First-principles data

r2SCAN run on GeSi2O6 [C222] (remark: doubtful: the differences between the cells may be largely numerical noise or rounding) finished: average electron effective mass = 0.53 m₀